Q: What does ωB97M(2)//PBE0-D3(BJ) give for the gas-phase reaction ZnH(vinyl) → ZnH2 + C2H2 (remark: not checked against measurements)?
A: The 298 K reaction enthalpy is 160.4 kJ mol⁻¹.

Task: estimate the DFT (LDA) result for the perovskite compound KNbO3 ((001) film at +1% biaxial strain, space group Amm2, pseudocubic axes a ≤ b, single domain at 0 K and fixed strain) (remark: the same calculation in r2SCAN+rVV10 missed its lab check; functionals disagree over twofold along one direction; the cell is polar, so this may be a frozen ferroelectric's response).
Answer: mean static dielectric constant ε0 90.2, through-thickness static relative permittivity 198, εs along a 36.6, total (electronic + ionic) dielectric constant along b 36.6 and static dielectric tensor component εcc 198

Task: estimate the r²SCAN+rVV10 result for the reaction BH3(g) → BH2* + H* (dissociative adsorption) at the two atoms of the upper terrace's last dimer (bare Si and bare Si) on clean Si(001)-2x1, rebonded SB-stepped (surface supercell of 4.73 nm²) (remark: the steps were kept buckled, though a level form with spins is lower in some methods).
Answer: ΔZPE‡ (transition state minus adsorbed state) -0.05 eV, change in the transition-state energy on including ZPE, versus separated reactants 0.06 eV, change in the pre-reaction adsorption energy on including ZPE 0.11 eV and change in the product's energy relative to the separated reactants on including ZPE 0.07 eV

Q: What does ωB97M-V/SMD//B3LYP-D4 give for aqueous Si-Ge scission with OH⁻ as the etching species (SiH(GeH3)(OH)-GeH3 cluster for SiGe) (with 3 extra explicit water molecules and 1 M etchant, via an associative route) (remark: this method missed its lab check)?
A: The ΔE_elec of the product complex vs. separated reactants is -152.9 kJ mol⁻¹.

Q: What does a collision-limit estimate on CCSD(T)//PBE0-D3(BJ) give for the gas-phase reaction Hf(OMe)4(py) → Hf(OMe)4 + pyridine (py: pyridine) (remark: not checked against measurements)?
A: The log10 of the upper limit to the high-pressure-limit rate constant (s⁻¹) at 200 °C is 10.9, the log10 of the upper limit to the high-pressure-limit rate constant (s⁻¹) at 300 °C is 12.2 and the log10 of the upper limit to the high-pressure-limit rate constant (s⁻¹) at 400 °C is 13.0.

Q: What does r²SCAN on r²SCAN+rVV10 geometries give for a surface O atom (bonded to H and Si, and to Al of the adsorbate; donating an H bond to O; 0.1 Å below the adsorbate-free surface's top heavy atom) beside the adsorbed product of the step O-AlMe(OiPr)* + NH3 → O-Al(NH2)(OiPr)* + CH4 (earlier: AlMe2(OiPr) monomer binds at O-H and loses Me as CH4) on α-cristobalite SiO2(101) slab with single (Q3) silanols at a coverage of 4.9 nm⁻² (surface coverage 0.61 nm⁻²) (remark: the product may have lower forms)?
A: The ground-state q_Bader(O) is -1.54 e and the QTAIM charge of O in the presence of the core hole, including the hole's charge is -0.94 e.

Q: What does DD-r²SCAN give for a H interstitial in zinc-blende cadmium telluride in F-43m (most stable configuration of each charge state) (remark: not checked against measurements)?
A: The relaxation volume ΔV_rel of the -1 charge state, Fermi energy at the valence band edge is -0.4 Å^3, the charge-state -1 relaxation volume, Fermi level pinned to the conduction band edge is -13.7 Å^3, the (dE_f/dε_∥)_min over orientations, (001) biaxial strain, tension positive, q = -1, EF = E_VBM is -2 meV/%, the largest (most positive) strain derivative of the formation energy among defect orientations, (001) biaxial tension, charge state -1, Fermi level at the valence band maximum is 6 meV/%, the lowest slope of formation energy vs. tensile strain among defect orientations, uniaxial stress along [110], charge -1, Fermi level at the valence band maximum is -11 meV/% and the maximum strain derivative of the defect formation energy over orientations, uniaxial tension along [110], charge state -1, Fermi level at the VBM is 17 meV/%.

Q: What does harmonic transition-state theory on rev-vdW-DF2 give for the reaction MoCl2* + H* → MoCl* + HCl* on Mo(110) (remark: this method missed its lab check on barriers; probably too high; only an estimate, as no saddle converged)?
A: The common logarithm of the rate constant of the forward reaction in s⁻¹ per site, at 200 °C and unit coverages is -17.3, the common logarithm of the rate constant of the forward reaction in s⁻¹ per site, at 300 °C and unit coverages is -11.4, the common logarithm of the rate constant of the forward reaction in s⁻¹ per site, at 400 °C and unit coverages is -7.3 and the log10 of the site-normalized backward rate constant in s⁻¹ at unit coverages, 300 °C is 9.0.

Task: estimate the vdW-DF2 result for In(CH3)3 adsorbate on the bare Ru(0001) surface (coverage 0.99 per nm², reacted: split into InCH3 (on Ru) and 2 × CH3 (on Ru), 2 In-C bonds opened).
Answer: shortest In-Ru bond length between adsorbate and surface 2.79 Å

Q: What does optB88-vdW//rev-vdW-DF2 give for the reaction CH3N(CH)CH3* → CH3N(C)CH3* + H* on Al/Ni-terminated NiAl(110) (remark: not checked against measurements)?
A: The energy of reaction with all species adsorbed separately is 0.13 eV.

Q: What does RPBE on r²SCAN geometries give for C-site Si in ditungsten carbide (W2C) in P-31m (most stable of the symmetry-inequivalent sites, chemical-potential limits from the pure elements or the onset of spontaneous vacancies, other compounds neglected) (remark: not checked against measurements)?
A: The Si impurity formation energy in the W-rich limit, referenced to bulk Si is 3.31 eV and the Si impurity formation energy in the C-rich limit, referenced to bulk Si is 3.41 eV.

Q: What does r²SCAN+rVV10 give for the reaction Al(CH3)3(g) → Al(CH3)2* + CH3* (dissociative adsorption; Al(CH3)2 goes to the As atom and CH3 to the Al atom) at two bonded surface atoms (bare Al and bare As) on bare AlAs(110) (surface supercell of 1.36 nm²) (remark: this method missed its lab check on barriers)?
A: The activation energy from the adsorbed state is 0.36 eV, the energy of the transition state above the separated reactants is -1.32 eV, the ΔE‡_rev is 0.26 eV and the overall reaction barrier, maximum energy rise from any state to a subsequent state is 0.36 eV.

Q: What does RPBE on rev-vdW-DF2 geometries give for isolated Sc atom on a suspended pristine 1H-TaS2 monolayer (remark: the same calculation in r2SCAN+rVV10 missed its lab check)?
A: The E_ads at the most favorable site, referenced to the isolated atom, positive for binding is 5.66 eV and the ETS − E_free atom for penetration through the sheet is -1.57 eV.

Task: estimate the r²SCAN+rVV10 result for Pt(MeCp)Me3 adsorbed on amorphous Al2O3 with 7.2 OH per nm² (coverage 0.90 per nm², intact) (remark: one small patch, and a learned potential made the glass; the surface is metastable, as it has a lower form).
Answer: adsorbate charge state from Bader charge analysis (net charge, electron gain negative) 0.01 e and ΔE_vac on adsorption 0.04 eV

Task: estimate the DFT-HSE06 result for Te-site W in paratellurite (tellurium dioxide).
Answer: d_min(W–O), q = +2 1.71 Å, distance of the W atom from the lattice site, charge +2 0.12 Å, d_min(W–O), q = 0 1.72 Å and distance of the W atom from the lattice site, charge 0 0.16 Å

Task: estimate the r²SCAN-D4//ωB97X-D3(BJ) result for gaseous BCl2(NH3) (name: amminedichloroboron) (remark: not checked against measurements).
Answer: IP_vert 6.94 eV, ionization energy (adiabatic) 5.71 eV, electron affinity at the fixed neutral geometry 0.20 eV, EA (adiabatic, anion made up of loosely associated fragments) 0.25 eV and vertical photodetachment energy of the anion (loosely associated fragments) 2.09 eV